DFT results

formula  functional  remark  result
amorphous Y59Si41 oxide  r²SCAN+rVV10  a learned potential made the glass; this method failed its lab check; its conductivities tend to be low  Allen-Feldman thermal conductivity at 100 K 0.426 W m-1 K-1; Allen-Feldman thermal conductivity at 150 K 0.568 W m-1 K-1; Allen-Feldman thermal conductivity at 200 K 0.660 W m-1 K-1; Allen-Feldman thermal conductivity at 250 K 0.724 W m-1 K-1; Allen-Feldman thermal conductivity at 400 K 0.827 W m-1 K-1; Allen-Feldman thermal conductivity at 500 K 0.862 W m-1 K-1
amorphous 31.5Bi₂O₃-29.8Ta₂O₅-38.7ZrO₂ (mol%)  r²SCAN+rVV10  a learned potential made the glass; this method failed its lab check; its conductivities tend to be low  Allen-Feldman thermal conductivity at 600 K 0.773 W m-1 K-1